Computed values

We ran HSE06 on Cs4PdPtNi2H12 (C2/m) (remark: doubtful: it includes the strain energy of another functional's geometry) and found that its enthalpy of formation is -0.24 eV atom⁻¹. When YPd6Zn5 (Cmmm) is calculated with HSE06 (remark: doubtful: it includes the strain energy of another functional's geometry), the enthalpy of formation is -0.76 eV atom⁻¹. We ran PET-OMat-S (machine-learned potential) on Ni8SnAs2 (P-1, No. 2) and found that its enthalpy of formation is -0.19 eV atom⁻¹. We ran HSE06 on ordered Cs0.5Rb0.5Ag3Te0.5S1.5 (Cm, No. 8) and found that its enthalpy of formation is -0.51 eV atom⁻¹. In the lab, YAlO3 (perovskite, Pnma) shows a formation enthalpy of -1813.4 kJ/mol (298 K). When YAlO3 (Pmc21, No. 26) is calculated with SevenNet-l3i5 (machine-learned potential), the enthalpy of formation is -3.25 eV atom⁻¹. When KGeTe3 (P-1, No. 2) is calculated with r2SCAN, the enthalpy of formation is -0.48 eV atom⁻¹. We ran MACE-MPA-0 (machine-learned potential) on Zr3Co4Si4 (Immm, No. 71) and found that its enthalpy of formation is -0.82 eV atom⁻¹. When Sc6P2As3Sb (C2/m, No. 12) is calculated with PET-OMat-S (machine-learned potential), the enthalpy of formation is -1.31 eV atom⁻¹. When ScGeO (P4/nmm) is calculated with PBEsol, the enthalpy of formation is -2.17 eV atom⁻¹. When Y2CoNi3Si2Ge2 (I212121, No. 24) is calculated with optPBE-vdW (remark: doubtful: it includes the strain energy of another functional's geometry), the enthalpy of formation is -0.71 eV atom⁻¹. We ran PET-MAD-S 1.6 (machine-learned potential) on ordered La2Zn0.5Cd0.5As4 (I-42m, No. 121) and found that its enthalpy of formation is -1.07 eV atom⁻¹. We ran mBEEF on CoMg3In (P4/mmm, No. 123) and found that its enthalpy of formation is 0.19 eV atom⁻¹. We ran r2SCAN+rVV10 on YAg2Al (Fm-3m, No. 225) (remark: doubtful: it includes the strain energy of another functional's geometry) and found that its enthalpy of formation is -0.35 eV atom⁻¹. When La3NiIr2Zn3 (P-62m) is calculated with optB88-vdW (remark: doubtful: it includes the strain energy of another functional's geometry), the enthalpy of formation is -0.62 eV atom⁻¹. When Sc2GaTe (Cmcm, No. 63) is calculated with MS0 (remark: doubtful: it includes the strain energy of another functional's geometry), the enthalpy of formation is -0.96 eV atom⁻¹. We ran PET-OMat-S (machine-learned potential) on Ba2AgCu (R3m) and found that its enthalpy of formation is -0.15 eV atom⁻¹. We ran r2SCAN on Ir2RhPt12 (I4/m, No. 87) and found that its enthalpy of formation is 0.03 eV atom⁻¹. We ran HSE06 on BaRhPd2Ga4 (R-3m, No. 166) (remark: doubtful: it includes the strain energy of another functional's geometry) and found that its enthalpy of formation is -0.74 eV atom⁻¹. We ran r2SCAN on ordered Hg0.2Zn0.8Te (R3m, No. 160) and found that its enthalpy of formation is -0.48 eV atom⁻¹. When ordered Ta0.5Nb0.5N (P-6m2, No. 187) is calculated with MACE-MPA-0 (machine-learned potential), the enthalpy of formation is -1.09 eV atom⁻¹. When Ta3Ti2Tl3 (Amm2, No. 38) is calculated with optB88-vdW (remark: doubtful: it includes the strain energy of another functional's geometry), the enthalpy of formation is 0.41 eV atom⁻¹. We ran HSE06 on Ca3Y (P4/nmm, No. 129) (remark: doubtful: it includes the strain energy of another functional's geometry) and found that its enthalpy of formation is 0.03 eV atom⁻¹. We ran PBEsol on Mn3Fe5 (Pmm2, No. 25) (remark: doubtful) and found that its enthalpy of formation is -0.05 eV atom⁻¹. When a sheet of GeSSe (Pmm2) (1 layer) is calculated with LDA, the enthalpy of formation is -0.20 eV atom⁻¹. When BaGa2Ge2 (I4/mmm, No. 139) is calculated with PBEsol, the enthalpy of formation is -0.40 eV atom⁻¹. When BaCaWO3F4 (Cc, No. 9) is calculated with PBEsol, the enthalpy of formation is -3.20 eV atom⁻¹. When TaPd5Al4 (P4/mmm) is calculated with HSE06 (remark: doubtful: it includes the strain energy of another functional's geometry), the enthalpy of formation is -0.90 eV atom⁻¹. When Ca2LaBiO6 (R-3, No. 148) is calculated with HSE06, the enthalpy of formation is -2.39 eV atom⁻¹. When MgGaAlO4 (Imma, No. 74) is calculated with SevenNet-0 (machine-learned potential), the enthalpy of formation is -2.59 eV atom⁻¹. We ran r2SCAN on Cu4P4As3N5 (P1, No. 1) and found that its enthalpy of formation is 0.00 eV atom⁻¹. When ordered Hf0.25Zr0.5Ti0.25S2 (C222, No. 21) is calculated with SCAN (remark: doubtful: it includes the strain energy of another functional's geometry), the enthalpy of formation is -1.60 eV atom⁻¹. We ran vdW-DF-cx on Sc6Sb3AsSe2 (C2/m) (remark: doubtful: it includes the strain energy of another functional's geometry) and found that its enthalpy of formation is -1.35 eV atom⁻¹.